{"compound": "ordered Ge0.25Si0.75", "space_group": "Cm", "method": "PBEsol", "E_form [eV/atom]": 0.01}
{"compound": "Hf2W5N7", "space_group": "C2/m", "method": "PBE", "remark": "doubtful", "E_form [eV/atom]": -0.37}
{"compound": "Mn3GaP", "space_group": "Pm-3m", "method": "PBE", "remark": "not the ground state", "E_form [eV/atom]": 0.20}
{"compound": "ordered GeS0.125Te0.875", "space_group": "Pmmm", "method": "PET-OMat-S (machine-learned potential)", "E_form [eV/atom]": -0.07}
{"compound": "ordered Hf0.25Ti0.75O2", "space_group": "C222", "method": "LDA", "remark": "doubtful: it includes the strain energy of another functional's geometry", "E_form [eV/atom]": -3.48}
{"compound": "Na2AuCuO4", "space_group": "Amm2", "method": "PBEsol", "E_form [eV/atom]": -0.88}
{"compound": "TiAlC2", "space_group": "P4/mmm", "method": "PET-OMAD-S (machine-learned potential)", "E_form [eV/atom]": -0.12}
{"compound": "AuLuCl4", "space_group": "C2/m", "method": "PBE+D3(BJ)", "E_form [eV/atom]": -1.47}
{"compound": "MgCr4Se8", "space_group": "R3m", "method": "r2SCAN", "remark": "doubtful: it includes the strain energy of another functional's geometry", "E_form [eV/atom]": -0.81}
{"compound": "PtPd2Ni5Si8", "space_group": "Pm", "method": "RPBE", "remark": "doubtful: it includes the strain energy of another functional's geometry", "E_form [eV/atom]": -0.44}
{"compound": "CsAuCuCl3", "space_group": "Ama2", "method": "WC", "E_form [eV/atom]": -0.99}
{"compound": "ordered Hf0.25Zr0.5Ti0.25N", "space_group": "Cmme", "method": "PET-MAD-S 1.6 (machine-learned potential)", "E_form [eV/atom]": -1.94}
{"compound": "Zr6Os6FeGa16", "space_group": "Fm-3m", "method": "PBE", "E_form [eV/atom]": -0.33}
{"compound": "ZrPtS4", "space_group": "C2/m", "method": "PBE", "remark": "doubtful: it includes the strain energy of another functional's geometry", "E_form [eV/atom]": -0.84}
{"compound": "Ru4SiGe3", "space_group": "R3", "method": "PBE", "E_form [eV/atom]": -0.34}
{"compound": "Ga6AsSb5", "space_group": "Cm", "method": "r2SCAN+SOC", "remark": "doubtful: it includes the strain energy of another functional's geometry", "E_form [eV/atom]": -0.24}
{"compound": "HfSeTe", "system": "sheet", "method": "PET-MAD-S 1.6 (machine-learned potential)", "E_form [eV/atom]": -1.05}
{"compound": "TiSiO4", "space_group": "I-4", "method": "PW91", "E_form [eV/atom]": -2.90}
{"compound": "GeSi2", "space_group": "Cm", "method": "PBE", "remark": "doubtful: it includes the strain energy of another functional's geometry", "E_form [eV/atom]": 0.02}
{"compound": "In2ScAlO6", "space_group": "P-6m2", "method": "PBE", "remark": "doubtful: it includes the strain energy of another functional's geometry", "E_form [eV/atom]": -2.32}
{"compound": "NaTlSb2Te4", "space_group": "C2/m", "method": "PBE+D3", "E_form [eV/atom]": -0.38}
{"compound": "Na2BaSnO4", "space_group": "P-6m2", "method": "r2SCAN", "remark": "doubtful: it includes the strain energy of another functional's geometry", "E_form [eV/atom]": -1.87}
{"compound": "KNi2ZnF7", "space_group": "Imma", "method": "PBE+U", "E_form [eV/atom]": -2.50}
{"compound": "LiAuIn2Se4", "space_group": "I-4", "method": "r2SCAN", "remark": "doubtful: it includes the strain energy of another functional's geometry", "E_form [eV/atom]": -0.71}